Simulation summary

Task: estimate the r2SCAN+rVV10 result for Na3GdI2Br4 (space group C2).
Answer: magnetisation 0.25 T

Task: estimate the r2SCAN+U result for Na2CaFeCl6 (space group P1).
Answer: magnetisation 0.19 T